Compound; Space group; Method; V/N [Å³ per atom]
UNb2B4; Immm; r2SCAN; 11.8
LaCu4Fe3O12; Im-3; r2SCAN+U; 9.8